a shorted capacitor of wurtzite Al0.67Sc0.33N (0001) between Al(111) electrodes (8 cation planes thick, ordered alloy with zigzag chains of the rarer cation, fcc Al strained to fit the film, abrupt single-domain model, with 1 N removed and 1 O added for each outermost cation at its top interface, polarized toward the top interface) was studied in PBEsol on r2SCAN+rVV10 geometries (remark: not checked against measurements; an electrode reconstructed; an electrode reconstructed in the reference capacitor; includes any change in the interface's reconstruction), where its energy change from the stoichiometric interface (relative to N2 and O2 at 0 K, uncorrected) equals -2.14 eV per N replaced.